* (0001) LaPd2In surface (space group P6_3/mmc, no. 194), terminated by half a layer of La over Pd: r2SCAN γ_surf 1.18 J/m^2
* (100) Mn3Co20B6 surface (space group Fm-3m, no. 225), terminated by half a layer of Mn over B: r2SCAN E_vac − EF 4.21 eV
* (001) NbCrP surface (space group Pnma, no. 62), terminated by Cr over P: r2SCAN γ_surf 2.09 J/m^2
* Ba6PdPt2 (space group P-31m, no. 162): r2SCAN+rVV10 E_exf 32.9 meV Å⁻², exfoliation energy 196 meV/atom, exfoliation energy E_exf referenced to a more stable stacking sequence 33.1 meV Å⁻², monolayer density of states at the Fermi level 0.83 per eV per atom, work function of the layer 2.52 eV
* (101) C3H12NNaO8P2 surface (space group P-1, no. 2), terminated by 2 H (out of H2O) over O, Na, H2O, H, O (out of H2O) and H: r2SCAN+rVV10 γ_surf 0.43 J/m^2
* (100) C15 ZrFe2 surface (space group Fd-3m, no. 227), terminated by half a layer of Zr over 2 Fe: r2SCAN site-projected magnetic moment of the outermost Zr atoms 0.80 μB, site-projected magnetic moment of the outermost Fe atoms 2.81 μB
* cadmium germanium phosphide chalcopyrite, P-on-Cd antisite (PCd), in the growth limit that most favours this defect: r2SCAN with HSE06 band edges energy of defect formation with the Fermi level at the gap centre 1.95 eV
* Tb3CuSnS7 (space group P63), Sn on Tb's site: HSE06 (remark: further charges may be stable; 4f levels left out) (+1/-1) thermodynamic transition level above the valence band edge 0.67 eV, (+1/-1) thermodynamic transition level below the conduction band edge 1.89 eV
* (10-10) La3AgGeS7 surface (space group P6_3, no. 173), terminated by S over S and La, from the bulk band edges: HSE06 ionisation energy 6.28 eV
* beta-silicon nitride, Si-Ge pair (SiN–GeSi): PBE0 (remark: Ge_Si–Si_N(+1) can rearrange into a lower defect; the host may rearrange around Ge_Si–Si_N(+1); Ge_Si–Si_N can rearrange into a lower defect) (+2/+1) thermodynamic transition level above the valence band edge 1.85 eV, (+1/-1) thermodynamic transition level above the valence band edge 2.75 eV
* hafnium oxide (space group Pca2_1, no. 29), Sr-Sr pair (SrHf–SrHf): HSE06 spin magnetic moment in the 0 charge state 2 μB, spin magnetic moment in the -1 charge state 1 μB, spin magnetic moment in the -2 charge state 0 μB, spin magnetic moment in the -4 charge state 0 μB
* Ba2NiO4 (space group I4/mmm): r2SCAN total magnetic moment per atom 0.11 Bohr magnetons per atom
* (11-20) Sr6Ni5O15 surface (space group R32, no. 155), terminated by 3 Sr over 3 O and, on the other side, terminated by 2 Sr over SrO2: r2SCAN+U surface energy averaged over both terminations 0.89 J/m^2, E − E_VBM of occupied surface states 0.40 eV, mean direction-averaged surface stress (tensile positive) 1.1 N/m
* (001) olivine Tm2ZnS4 surface, terminated by Zn over half a layer of S, S and 4 Tm: r2SCAN (remark: 4f levels left out) E − E_VBM of occupied surface states 0.19 eV, tensile surface stress τ averaged over in-plane directions -0.2 N/m
* 2H-WSe2 (space group P63/mmc), Mn on W's site: r2SCAN+rVV10 with HSE06 band edges number of singly occupied orbitals in the +1 charge state 0.00, number of singly occupied orbitals in the 0 charge state 1, number of singly occupied orbitals in the -1 charge state 2, number of singly occupied orbitals in the -2 charge state 3
* HgIn4As4Se (space group R3m, no. 160), Hg-on-In antisite (HgIn), Wyckoff position 3a (0, 0, 0.6): HSE06 (0/-1) thermodynamic transition level above the valence band edge 0.03 eV, (0/-1) thermodynamic transition level below the conduction band edge 0.27 eV
* tetragonal pentamolybdenum trisilicide, isolated Ag solute atom: r2SCAN (remark: it replaces Mo) solution energy at the solubility limit 1.92 eV, relaxation volume ΔV_rel 2.7 Å³ per solute atom
* (201) YCuSe2 surface (space group C2/m, no. 12), terminated by CuSe over Y, from the bulk band edges: HSE06 ionisation energy 5.05 eV
* (010) ZnSiAsP surface (space group Cc, no. 9), terminated by SiP over ZnAs, from the bulk band edges: r2SCAN ionisation energy 5.38 eV
* (101) chalcopyrite In0.5Al0.5As surface (space group I-42d, no. 122), terminated by half a layer of As over In, from the bulk band edges: HSE06 ionisation energy 5.24 eV
* GeAsS (space group Pnna), Ge vacancy, site 4c at 0.25 0 0.24, in the growth that favours it most: r2SCAN+rVV10 with HSE06 band edges (remark: further charges may be stable) E_f(q = +2, EF = E_VBM) 1.66 eV, E_f(q = +1, EF = E_VBM) 2.19 eV, E_f(q = 0, EF = E_VBM) 2.65 eV, E_f(q = -1, EF = E_VBM) 3.43 eV, E_f(q = -2, EF = E_VBM) 5.26 eV
* (100) Th(C2O4)2·2H2O surface (space group C2/c, no. 15), terminated by H over H, half a layer of O and O, from the bulk band edges: r2SCAN+rVV10 electron affinity χ 2.94 eV
* chalcopyrite zinc silicon arsenide, native Si interstitial (Si_i): r2SCAN with HSE06 band edges (+2/0) thermodynamic transition level above the valence band edge 0.71 eV, (+2/0) thermodynamic transition level below the conduction band edge 1.06 eV, (0/-1) thermodynamic transition level above the valence band edge 1.41 eV, (0/-1) thermodynamic transition level below the conduction band edge 0.35 eV, (-1/-2) thermodynamic transition level above the valence band edge 1.62 eV, (-1/-2) thermodynamic transition level below the conduction band edge 0.14 eV
* stannite Cu2CdSnS4 (space group I-42m), In on Cd's site: HSE06 (+1/0) thermodynamic transition level above the valence band edge 1.17 eV, (+1/0) thermodynamic transition level below the conduction band edge 0.01 eV
* Sr3Cu2Fe2O5S2 (space group I4/mmm, no. 139): r2SCAN formation energy -1.96 eV/atom
* (0001) ScAlCO surface (space group R-3m, no. 166), terminated by half a layer of Sc over O, from the bulk band edges: HSE06 ionisation energy 2.77 eV
* lead hydroxyiodide (space group Pnma, no. 62), vacant I site (VI): r2SCAN with HSE06 band edges ZPL position for hole capture by a center of charge 0 2.87 eV, lattice relaxation energy for hole capture by the 0 charge state 1.01 eV, mean phonon energy Eph for capture of a hole by the 0 charge state 32 meV, ΔEb (classical, nonradiative hole capture, q = 0) 0.86 eV, PL band maximum ħω_max for radiative capture of a VBM hole in charge state 0 1.86 eV, PL FWHM (300 K, hole capture, initial charge 0) 0.57 eV
* (100) Mn2Fe21B6 surface (space group Fm-3m, no. 225), terminated by half a layer of Mn over B: r2SCAN tensile surface stress τ averaged over in-plane directions 2.1 N/m
* Sr2YAlTe5 (space group Cmc21), Y on Sr's site, site 4a at 0 0.12 0.36, in the growth that favours it most: r2SCAN+rVV10 with HSE06 band edges (remark: further charges may be stable) energy of defect formation with the Fermi level at the gap centre 0.12 eV
* β-LiAl (space group Fd-3m), (100) surface, ending in LiAl over LiAl: r2SCAN displacement of surface lithium atoms away from the middle of the slab 0.39 Å, displacement of surface aluminum atoms away from the middle of the slab -0.04 Å
* Ba3Sb2S7 (space group C2/c, no. 15), vacant Sb site (VSb), 8f site, fractional coordinates 0.23, 0.03, 0.99: r2SCAN+rVV10 with HSE06 band edges (remark: further charges may be stable) number of singly occupied orbitals in the +2 charge state 1, number of singly occupied orbitals in the +1 charge state 0.00, number of singly occupied orbitals in the -1 charge state 0.00
* alpha-quartz GeO2 (space group P3121), N on O's site next to interstitial H: HSE06 (remark: the host may rearrange around N_O(+2)) Eb (Fermi level at the host's own trapped hole's level, isolated defects minus complex) -1.79 eV